DFT results

With DFT-PBEsol, we obtain for the point defect W$_{\mathrm{Ti}}$ in TiCo$_{2}$NiSi$_{5}$ (space group Imm2) (1 out of 4) a ΔE$_{sub}$ of 1.3 eV. Calculations on V$_{2}$CrFe (space group P4/mmm) with SevenNet-l3i5 (machine-learned potential) yield a bulk modulus of 135 GPa. With DFT-PBEsol, we obtain for the neutral point defect V$_{\mathrm{Si}}$ in TaSiC$_{2}$ (space group R3m) (pure-element reservoirs, 28-atom supercell) a ΔE$_{f}$ of 3.8 eV. Calculations on the neutral point defect V$_{\mathrm{W}}$ (6-fold site) in HfWN$_{2}$ (space group P3) (36 atoms per supercell) with DFT-PBE yield an electronic density of states near the Fermi level (within about 0.4 eV) of 0.249 states/eV per atom.